Computed values

| formula | symmetry | case | method | remark | result |
|---|---|---|---|---|---|
| a-InGaO (In:Ga = 1:1) | - | O atom (bonded to 2 In and 1 Ga; 2.44 Å from the defect) at interstitial H (charge -1; as a hydroxyl; nearest metals In at 2.5 Å, In at 2.5 Å, In at 2.6 Å, In at 2.8 Å and Ga at 3.0 Å) | DFT-r2SCAN | not checked against measurements; a learned potential made the glass; metals trap two of the electrons, and in HSE06 such forms are almost never as stable as charge +1; includes a lasting rearrangement of the glass; without the cell's charged background, about 0.2 eV higher per unit of positive charge; with the core hole its sign may differ | initial-state O 1s core-level shift (CLS) from the mean O binding energy in the defect-free film -0.74 eV; ΔE<sub>B</sub>(O 1s, initial state) with respect to the same site in the defect-free cell 0.10 eV |
| a-InZnO (In:Zn = 2:1) | - | O atom (of a hydroxyl; neighbours Zn at 1.98 Å (which has 4 O), In at 2.21 Å (3 O); H at 0.980 Å; 0.98 Å from the defect) at interstitial H (charge -1; as a hydroxyl; nearest metals Zn at 2.4 Å, In at 2.5 Å, Zn at 2.6 Å, In at 2.8 Å and In at 3.1 Å) | r²SCAN ΔSCF | a learned potential made the glass; metals trap two of the electrons, and in HSE06 such forms are almost never as stable as charge +1; includes a lasting rearrangement of the glass; without the cell's charged background, about 0.2 eV higher per unit of positive charge | O 1s core-level binding energy shift relative to the O average in the defect-free film 0.99 eV |
| wurtzite AlN | P63mc | Y on Al's site next to a vacancy of N, charge +2, spin 1/2, about Cs symmetry, nucleus: N with 4 Al at 1.85 to 1.94 Å, 1.85 Å from the atom with the most spin, mean of 2 alike | DFT-HSE06 | - | l = 1 component of the spin population in the atom's PAW sphere 0.011 electrons |
| ABC thermal ALD cycle for Ru on Ru(10-11) (A = Ru(dmbd)(CO)<sub>3</sub>, B = O<sub>3</sub>, C = H<sub>2</sub>) | - | doses: 10 Pa for 2 s then 100 Pa for 10 s then 100 Pa for 10 s, with 5 s purges, dmbd: 2,3-dimethylbutadiene | a mean-field microkinetic model on optB88-vdW//rev-vdW-DF2 (worse than guessing on published processes) | this model missed its lab check; the precursor already loosens a ligand as it lands; the model has no sink for the precursor's carbon, so any that stays limits growth; saturation is unsure, as dense layers rebuild the surface | minimum temperature of the ALD window, scanned from 50 to 400 °C 75 °C |
| monoclinic HfO2 | P21/c | W on Hf's site next to interstitial H, net spin 1 μB at charge 0 and 2 μB at charge -1 | DFT-r2SCAN | this method missed its lab check | E(-1/0) - E<sub>VBM</sub> 3.96 eV; E<sub>CBM</sub> - E(-1/0) 0.62 eV |
| thermal AB-cycle ALD of Mo<sub>5</sub>Si<sub>3</sub> (A = MoCl<sub>5</sub>, B = SiH<sub>4</sub>) on Si-terminated Mo<sub>5</sub>Si<sub>3</sub>(110) | - | doses: 10 Pa for 2 s then 100 Pa for 10 s, with 5 s purges | a mean-field microkinetic model on optB88-vdW//rev-vdW-DF2 (worse than guessing on published processes) | this model missed its lab check; some by-products' volatility is assumed; no growth of Mo5Si3; that may be false, as this functional puts deposition too far uphill | net Mo deposition per ALD cycle at 100 °C 0.00 atoms/nm²; net Si deposition per ALD cycle at 100 °C 0.00 atoms/nm² |
| a-GaZnO (Ga:Zn = 2:1) | - | Zn atom (bonded to 4 O; 2.05 Å from the defect) at an O vacancy (charge +2; the missing O was bonded to 2 Ga and 1 Zn; nearest metals Ga at 1.9 Å, Ga at 2.0 Å, Zn at 2.0 Å, Zn at 3.2 Å and Ga at 3.3 Å) | DFT-r2SCAN | such values missed their lab check; a learned potential made the glass; includes a lasting rearrangement of the glass | nuclear quadrupole coupling constant C_Q of ⁶⁷Zn 21.9 MHz; asymmetry η<sub>Q</sub> of the quadrupole coupling tensor 0.13 |
| ordered Mg<sub>0.5</sub>Zn<sub>0.5</sub>O | Pmc2<sub>1</sub> | ruthenium at an interstitial site (Ru<sub>i</sub>), ordered phase of the alloy | r²SCAN with HSE06 band edges | a lower state may be missing; an unsure finite-size correction; such peaks were too low in GaN | PL band maximum ħω_max for radiative capture of a CBM electron in charge state +3 1.73 eV |